Relaxed structures from a DFT study of the reaction S-S + H2O → S-OH + H-S of one molecule with one S-S bond in amorphous GeS2

They can include metastable forms, forms that only their symmetry keeps from distorting, and reference structures, such as a clean host or a free molecule. Many lattices were held, and may come from another functional. Learned potentials proposed many of the starting structures, and made any amorphous part.

A cell of the film after the reaction (34 Ge, 2 H, 1 O and 68 S atoms), relaxed in r2SCAN+rVV10:
105
Lattice="13.7177 0.3392 -0.3942 0.3244 13.7285 0.0822 -0.3886 0.0841 14.7193" pbc="T T T"
S 13.088 2.578 0.109
S 10.146 8.066 0.073
Ge 4.315 10.267 0.086
S 12.799 10.191 0.215
Ge 4.927 7.475 0.427
S 2.228 10.849 0.532
S 2.894 6.547 0.691
S 6.89 6.463 0.686
S 10.343 4.484 0.903
Ge 8.697 13.193 0.926
Ge 8.668 3.069 1.208
S 13.087 6.658 1.285
S 9.398 11.182 1.345
S 2.561 0.558 1.428
S 9.963 1.055 1.391
S 4.566 3.482 1.435
Ge 11.918 8.58 1.38
S 6.514 0.456 1.61
S 5.227 9.2 1.813
S 13.334 13.069 2.119
Ge 0.457 1.13 2.295
Ge 3.426 5.164 2.328
S 11.201 3.927 2.673
S 7.644 3.674 3.082
Ge 11.666 13.821 3.256
S 1.662 4.334 3.413
S 9.313 6.828 3.365
S 11.816 9.276 3.503
Ge 0.418 6.174 3.64
S 4.909 6.15 3.688
Ge 6.422 0.292 3.819
Ge 9.46 4.693 3.913
S 4.61 1.522 4.175
S 1.599 8.006 4.16
S 6.18 11.893 4.169
S 10.543 12.138 4.17
S 11.91 1.694 4.617
Ge 11.078 7.473 4.566
S 12.764 6.05 4.96
Ge 3.579 7.402 5.011
S 8.089 1.085 5.082
S 3.979 9.656 5.281
Ge 9.483 13.013 5.924
S 9.693 4.357 6.101
S 6.856 6.848 6.249
Ge 12.432 0.363 6.345
S 0.317 12.023 6.265
Ge 4.676 1.745 6.379
Ge 6.261 11.848 6.374
S 10.244 8.031 6.559
S 2.522 2.208 6.677
S 6.148 3.417 6.822
S 3.35 6.222 6.9
Ge 8.894 6.288 6.957
S 8.367 11.385 6.97
S 4.903 10.149 7.053
Ge 5.425 5.478 7.32
S 10.878 13.605 7.522
S 5.899 13.748 7.587
S 13.329 1.679 7.894
Ge 0.997 11.549 8.35
Ge 1.827 1.074 8.47
S 1.656 9.439 8.616
S 13.219 4.897 8.653
S 2.813 12.723 8.863
S 10.324 3.094 9.092
S 9.088 6.269 9.171
S 5.4 5.893 9.517
S 12.154 8.377 9.509
S 13.082 11.923 9.483
H 2.037 5.941 9.896
S 2.624 2.362 10.084
Ge 12.062 3.84 10.248
Ge 7.403 5.206 10.22
Ge 13.226 6.537 10.157
Ge 0.082 9.487 10.216
S 7.126 2.994 10.437
S 9.454 13.701 10.479
Ge 9.187 2.178 10.747
S 1.651 6.659 10.97
S 13.001 2.006 11.109
S 11.953 5.537 11.707
Ge 2.295 1.641 12.195
S 7.924 6.188 12.175
S 9.737 10.672 12.266
S 0.505 9.865 12.392
Ge 9.858 12.884 12.509
S 1.665 13.393 12.637
S 9.938 2.842 12.727
S 4.527 5.191 12.733
Ge 11.867 1.743 13.047
S 4.351 1.636 13.107
O 0.847 8.417 13.107
Ge 11.563 9.159 13.072
H 1.83 8.354 13.186
S 1.537 3.451 13.291
S 4.144 8.71 13.267
S 11.84 13.267 13.392
S 7.959 13.567 13.482
Ge 6.536 5.226 13.621
Ge 3.628 3.551 13.984
S 6.979 3.081 14.136
Ge 8.258 9.991 14.214
S 4.757 12.268 14.175
Ge 2.63 12.933 14.619

A cell of the film after the gas was taken out (34 Ge and 68 S atoms), relaxed in r2SCAN+rVV10:
102
Lattice="13.7177 0.3392 -0.3942 0.3244 13.7285 0.0822 -0.3886 0.0841 14.7193" pbc="T T T"
S 13.137 2.579 0.117
S 10.122 8.105 0.084
S 12.841 10.113 0.074
S 2.254 10.787 0.226
Ge 5.012 7.515 0.367
S 2.959 6.598 0.595
S 6.931 6.436 0.698
S 10.38 4.504 0.874
Ge 8.734 13.235 0.906
Ge 8.696 3.098 1.183
S 13.096 6.668 1.27
S 9.457 11.229 1.322
S 2.595 0.469 1.377
S 9.995 1.089 1.383
S 4.553 3.502 1.404
Ge 11.949 8.596 1.354
S 6.539 0.471 1.579
S 5.228 9.263 1.731
S 13.343 13.062 2.103
Ge 0.521 1.095 2.267
Ge 3.457 5.238 2.26
S 11.232 3.947 2.647
S 7.673 3.704 3.057
S 9.356 6.858 3.323
Ge 11.696 13.842 3.252
S 1.706 4.386 3.358
S 11.852 9.318 3.463
Ge 0.453 6.208 3.616
S 4.94 6.21 3.634
Ge 6.457 0.312 3.789
Ge 9.494 4.722 3.881
S 4.64 1.535 4.129
S 1.629 8.048 4.106
S 6.229 11.911 4.147
S 10.568 12.169 4.173
Ge 11.114 7.51 4.532
S 11.943 1.738 4.591
S 12.8 6.094 4.94
Ge 3.608 7.446 4.969
S 8.119 1.121 5.051
S 3.985 9.701 5.278
Ge 9.51 13.06 5.919
S 9.725 4.401 6.071
S 6.877 6.877 6.203
S 0.295 12.08 6.241
Ge 12.453 0.44 6.347
Ge 4.701 1.772 6.33
Ge 6.298 11.876 6.352
S 10.261 8.083 6.509
S 2.542 2.213 6.622
S 6.164 3.452 6.768
S 3.374 6.258 6.852
Ge 8.916 6.334 6.913
S 4.968 10.154 7.029
S 8.402 11.431 6.968
Ge 5.444 5.511 7.281
S 10.902 13.669 7.517
S 5.93 13.785 7.551
S 13.384 1.724 7.909
Ge 1.026 11.569 8.291
Ge 1.881 1.074 8.423
S 1.547 9.41 8.414
S 2.873 12.709 8.756
S 13.47 5.062 8.983
S 10.439 3.157 9.08
S 9.121 6.316 9.126
S 5.429 5.911 9.481
S 12.072 8.473 9.499
S 13.201 11.992 9.529
S 2.725 2.353 10.015
Ge 0.078 9.522 10.106
Ge 7.441 5.244 10.175
Ge 12.101 3.933 10.335
S 7.205 3.024 10.373
Ge 13.069 6.711 10.431
S 9.521 13.735 10.451
Ge 9.265 2.217 10.706
S 13.038 2.083 11.147
S 1.337 7.064 11.631
S 11.698 5.585 11.796
Ge 2.364 1.671 12.13
S 7.951 6.221 12.14
S 0.941 9.033 12.102
S 9.707 10.699 12.234
Ge 9.892 12.914 12.488
S 1.722 13.43 12.537
S 9.953 2.824 12.729
S 4.577 5.21 12.689
S 4.393 1.67 13.086
Ge 11.895 1.751 13.06
Ge 11.389 9.048 13.061
S 1.58 3.487 13.207
S 4.399 8.693 13.166
S 11.88 13.266 13.374
S 7.993 13.596 13.461
Ge 6.576 5.252 13.596
Ge 3.662 3.591 13.946
S 7.01 3.104 14.111
S 4.813 12.294 14.086
Ge 8.238 10.072 14.214
Ge 2.672 12.909 14.507
Ge 3.999 10.339 14.631
